Computed values

monoclinic FeCo(010) surface in P2<sub>1</sub>/m, monoclinic, 11.8 Å slab
functional: AM05
remark: doubtful: it includes the strain energy of another functional's geometry
surface energy: 2.87 J/m²

rhombohedral Al<sub>2</sub>Ga<sub>2</sub>As<sub>3</sub>Sb(11-20) surface in R3m, rhombohedral, 4.2 Å slab
functional: DFT (LDA)
ionization energy: 5.43 eV

monoclinic WGeSi in Cm, monoclinic, neutral tungsten-site vacancy (V<sub>W</sub>) (next to 8 Ge and 2 Si), 36 atoms per supercell
functional: DFT-r2SCAN
mean outward shift of the defect site's first shell of neighbours: -0.049 Å
largest shift of a host atom: 0.102 Å

CdI2-type hafnium(IV) selenide, 2D sheet, 3 monolayers
functional: PBE+D3(BJ)
calculated band gap: 0.37 eV
experiment: bulk HfSe2 (P-3m1): band gap 1.1 eV